Computed values

Al6CuIr (P4/mmm, No. 123) by M06-SX => theoretical band gap 0.00 eV
Mg3Ir2Fe (P4/mmm, No. 123) by HSE06 (remark: not the ground state) => theoretical band gap 0.00 eV
SrHOBr (P63mc, No. 186) by r2SCAN => theoretical band gap 5.12 eV
SnIrCa (P4/nmm, No. 129), at 4.5 GPa by r2SCAN => theoretical band gap 0.00 eV
Nb3WTa2 (Amm2, No. 38) by HSE06 => theoretical band gap 0.00 eV
Te (P3121, No. 152), +3% shear strain between [0001] and [1-100] by HSE03 => theoretical band gap 0.64 eV [measured: unstrained Te (P3121): band gap = 0.33 eV (0 K)]
Li2PdY3 (P4/mmm, No. 123) by optB88-vdW => theoretical band gap 0.00 eV
AlGaInSb3 (Cc, No. 9) by r2SCAN => theoretical band gap 0.74 eV
Mg3HgSe4 (P-43m) by SCAN0 => theoretical band gap 3.10 eV
Ga3Ni2Co (P4/mmm, No. 123), at 4 GPa by HSE06 => theoretical band gap 0.00 eV
BaCaScTaO6 (F-43m) by DSH => theoretical band gap 5.99 eV
Au2Mg2Sr2Si3Ge (C2, No. 5) by HSE03 => theoretical band gap 0.00 eV